{"compound": "wurtzite GaN", "space_group": "P63mc", "system": "Ge on Ga's site next to O on N's site, in its lowest form at each charge", "method": "DD-r²SCAN", "remark": "not checked against measurements", "relaxation volume (charge 0) [Å³]": 4.3, "slope of the formation energy with tensile biaxial strain in the (001) plane (charge 0) [meV/%]": -128, "slope of the formation energy with tensile strain under uniaxial stress along [100] (charge 0, minimum over orientations) [meV/%]": -75, "slope of the formation energy with tensile strain under uniaxial stress along [100] (charge 0, maximum over orientations) [meV/%]": 21}
{"compound": "bare ruthenium(0001)", "system": "reaction [C2H3O2]* + AlMe3 → Me* + [C2H3O2]AlMe2* (AlMe3 = trimethylaluminium) at a full inhibitor layer of acetic acid (bound by AcOH → C2H3O2* + ½ H2; 7.6 per nm²), surface cell area 1.57 nm²", "method": "rev-vdW-DF2//r²SCAN+rVV10", "remark": "not checked against measurements", "transition-state energy (relative to the separated reactants) [eV]": 1.10, "activation barrier (from the adsorbed state) [eV]": 1.72}
{"compound": "aqueous cleavage of the Ge-O bond of Ge(OH)3-OH by H2O2 (keeping its O-O bond)", "system": "1 M etchant, 3 more waters treated explicitly, associative channel", "method": "r²SCAN-D4/SMD//B3LYP-D4", "remark": "this method missed its lab check; the change with temperature is unreliable", "log10 of the Eyring rate per bond in s⁻¹ (80 °C, 1 mol/L of etchant)": 4.7}
{"compound": "ZnF/Ir(111)", "method": "rev-vdW-DF2", "remark": "this method missed its lab check", "formation energy (against Zn(s), HF(g) and H2(g)) [eV]": -1.13}
{"compound": "single selenium atom adsorbed on a suspended InSe monolayer", "method": "dielectric-dependent range-separated hybrid r²SCAN", "remark": "a charge is only barely stable", "most stable charge with Fermi level in mid gap [e]": 0.00, "highest stable charge [e]": 1, "lowest stable charge [e]": -1}
{"compound": "In-Ga-Zn oxide (amorphous, 1:3:6 metal atomic ratio)", "system": "O atom (of a hydroxyl; neighbours Ga at 1.93 Å (which has 5 O), Zn at 1.93 Å (4 O); H at 0.966 Å; 0.97 Å from the defect) at interstitial H (charge -1; as a hydroxyl; nearest metals Zn at 2.4 Å, Ga at 2.4 Å, Zn at 2.6 Å, Ga at 2.9 Å and Zn at 3.2 Å)", "method": "LAK ΔSCF on r²SCAN geometries", "remark": "a learned potential made the glass; it may ionize in a larger cell; metals trap two of the electrons, and in HSE06 such forms are almost never as stable as charge +1; without the cell's charged background, about 0.2 eV higher per unit of positive charge", "core-level O 1s binding-energy shift (relative to its element's mean in the defect-free film) [eV]": 1.40}
{"compound": "In-Ga-Zn oxide (amorphous, 5:1:3 metal atomic ratio)", "system": "Ga atom (bonded to 4 O at 1.79 to 1.93 Å), undefected host, quenched structure no. 4", "method": "HSE06 on r²SCAN geometries", "remark": "such values missed their lab check; a learned potential made the glass", "quadrupole coupling C_Q of ⁷¹Ga [MHz]": -21.5}
{"compound": "the gas-phase ion-pair formation e⁻ + AsHF2 → AsHF⁺ + F⁻ + e⁻", "method": "PBE0-D3(BJ)//ωB97X-D3(BJ)", "remark": "not checked against measurements", "thermochemical threshold energy at 0 K [eV]": 10.60}
{"compound": "HF attack on a Si(OSiH₃)₃-OSiH₃ cluster representing SiO₂ with Si–O bond rupture in aqueous medium", "system": "1 M etchant, 3 more waters treated explicitly, associative channel", "method": "ωB97M-V/SMD//B3LYP-D4", "remark": "this method missed its lab check", "electronic energy of the reactant complex relative to the separated reactants [kJ/mol]": -28.0, "electronic energy of the first transition state relative to the separated reactants (Si-F forms and H transfer) [kJ/mol]": -10.2, "electronic energy of the first intermediate relative to the separated reactants (adduct) [kJ/mol]": -23.4, "electronic energy of the second transition state relative to the separated reactants (H transfer) [kJ/mol]": -18.9, "electronic energy of the second intermediate relative to the separated reactants (adduct) [kJ/mol]": -25.5, "electronic energy of the third transition state relative to the separated reactants (Si-O breaks) [kJ/mol]": -22.3}
{"compound": "hydrolytic cleavage of the germanium–sulfur bond of the GeS₂ model compound GeH₂(OH)-SGeH₃ by H2O in an aqueous medium", "system": "3 additional explicit water molecules, pure water, associative mechanism", "method": "ωB97M-V/SMD//B3LYP-D4", "remark": "this method missed its lab check; no saddle was found, so a constrained structure stands in for it", "Gibbs energy of the second transition state relative to the separated reactants (Ge-S breaks, 25 °C) [kJ/mol]": 95.1}
{"compound": "amorphous In-Ga-Zn oxide (In:Ga:Zn = 1:2:1)", "system": "O atom (bonded to 1 In, 2 Ga and 1 Zn; 3.45 Å from the defect) at an O vacancy holding one H (charge -1; as H on metal; the missing O was bonded to 1 Ga and 3 Zn; nearest metals Zn at 1.7 Å, Zn at 1.8 Å, Zn at 2.3 Å, Ga at 2.8 Å and In at 3.5 Å)", "method": "r²SCAN", "remark": "not checked against measurements; a learned potential made the glass; metals trap two of the electrons, and in HSE06 such forms are almost never as stable as charge +1; without the cell's charged background, about 0.2 eV higher per unit of positive charge; with the core hole its sign may differ", "initial-state O 1s binding-energy shift (relative to its element's mean in the defect-free film) [eV]": -0.17, "initial-state O 1s binding-energy shift (relative to the same atom without the defect) [eV]": -0.29}
{"compound": "gas-phase DEA pathway of Ni(CO)₂(OH₂) with Ni(CO)₂⁻ as the ionic fragment and H₂O as the neutral fragment", "method": "r²SCAN-D4//ωB97X-D3(BJ)", "remark": "not checked against measurements; the double hybrid and the other functionals disagree", "thermochemical threshold energy at 0 K [eV]": -0.08}
{"compound": "gas-phase dissociative electron attachment e⁻ + Zr(vinyl)(OMe)3 → Zr(vinyl)(OMe)2⁻ (rearranged) + OCH3", "method": "B2GP-PLYP-D3(BJ)//ωB97X-D3(BJ)", "remark": "not checked against measurements; a ground state's spin is unsure", "thermochemical threshold energy at 0 K [eV]": 4.79}
{"compound": "interstitial H at the (211) twin boundary in θ-CuAl2", "system": "1 solute atom per 0.74 nm²", "method": "RPBE", "remark": "not checked against measurements", "segregation energy from an interstitial site in bulk CuAl2 (negative if bound) (most stable site) [eV]": -0.05}
{"compound": "F-terminated monoclinic HfO₂(001) (7.6 bridging F/nm²)", "system": "surface O atom (bonded to 2 Hf, and to Mo of the adsorbate; 0.3 Å below the adsorbate-free surface's top heavy atom) beside intact adsorbed MoO2Cl2, surface coverage 0.95 nm⁻²", "method": "r²SCAN+rVV10", "remark": "one of several forms of this termination; the surface is metastable, as it has a lower form; partly dissociated, with a bond stretched by over 18%", "shortest bond length O-Hf [Å]": 2.06, "longest bond length O-Hf [Å]": 2.08, "bond length O-Mo (to the adsorbate) [Å]": 1.94}
{"compound": "β-Si₃N₄(0001) covered with NH₂ (6.0 nm⁻²) and NH (6.0 nm⁻²)", "system": "band of the symmetric N-H stretch of weakly hydrogen-bonded NH2 bonded to Hf and Si (one mode per cell) at the reacting site before the step N-HfCl3* + NH3 → N-HfCl2(NH2)* + HCl (earlier: HfCl4 binds at N-H and loses Cl as HCl), 1.5 nm² surface cell", "method": "GGA-PBEsol", "remark": "such values missed their lab check in r2SCAN+rVV10", "harmonic wavenumber [cm-1]": 3331}